formula & symmetry & system & theory & remark & result \\
\hline
rhombohedral Sb & R-3m & at 1.5 GPa & GGA-PBE & doubtful: the k-mesh, or the interpolation on it, may be too coarse & density of states within about 0.2 eV of the Fermi level 0.067 states/eV per atom; Drude plasma energy (mean over directions) 2.265 eV; Drude plasma energy (in the basal plane) 2.392 eV; Drude plasma energy (along c) 1.987 eV; resistivity times mean free path, ρλ (mean over directions) 80.95 10⁻¹⁶ Ω m²; resistivity times mean free path, ρλ (in the basal plane) 76.65 10⁻¹⁶ Ω m² \\
beta-SrSi₂ & No. 141 & under biaxial strain of +3% in the (110) plane & WC & - & density of states within about 0.2 eV of the Fermi level 0.332 states/eV per atom \\